Task: estimate the TM result for an ultrathin sheet of SSb<sub>2</sub>Te<sub>2</sub> [R-3m] (layer count 2).
Answer: ionization potential 4.8 eV

Q: What does r²SCAN+rVV10 give for an ultrathin sheet of Bi<sub>2</sub>F<sub>8</sub>Ni?
A: The ionization potential is 7.8 eV.

Q: What does HISS give for the (010) surface of BaAgBiSe3 [P21/m] (4.3 Å film)?
A: The ionization potential is 5.4 eV.

Q: What does r2SCAN give for the (111) Ra<sub>2</sub>Sn surface [Fm-3m] (4.9 Å slab)?
A: The ionization potential is 2.2 eV.